DFT results

At the SevenNet-0 (machine-learned potential) level, AlInCu2O4 (space group #10) shows an E_f of -1.58 eV atom⁻¹. At the DFT-PBEsol level, La2ScYO6 (space group P4/mmm) (remark: doubtful: it includes the strain energy of another functional's geometry) shows an E_f of -3.35 eV atom⁻¹. According to DFT-r2SCAN, ZnP3 (space group #166) has an E_f of 0.04 eV atom⁻¹. At the AM05 level, Fe3Mn (space group #166) (remark: doubtful: it includes the strain energy of another functional's geometry) shows an E_f of 0.06 eV atom⁻¹.